Computed values

| formula | symmetry | system | method | dissolution energy of aluminum [eV] | aluminum solution energy E_sol at saturation [eV] | ΔV per Al atom [Å³] |
|---|---|---|---|---|---|---|
| platinum silicide (PtSi₂) | Pnnm, orthorhombic | dilute Al dopant | r2SCAN | 0.01 | 1.13 | 2.8 |
| nickel palladium silicide (NiPdSi₂) | Pmc2₁, orthorhombic | dilute Al dopant | r2SCAN | -0.59 | 0.28 | 1.2 |